* GdTaO4 (010)/LuTaO4 (010): r2SCAN+rVV10 with HSE06 band edges (remark: 4f levels left out) valence offset (film less substrate) -0.00407 eV, conduction offset (film less substrate) -0.110 eV